Computed values

[r2SCAN+rVV10] AgAlS₂ [R3̄m, no. 166]: crystal density = 4.81 g/cc, energy relative to competing phases = 80 meV per atom, cohesive energy = 4.08 eV atom⁻¹; vs measured: AgAlS2 (chalcopyrite, I-42d): density 3.94 g/cm³
[r2SCAN+rVV10] Al₄V₂O₁₁ [P321, no. 150]: bulk modulus B0 = 76 GPa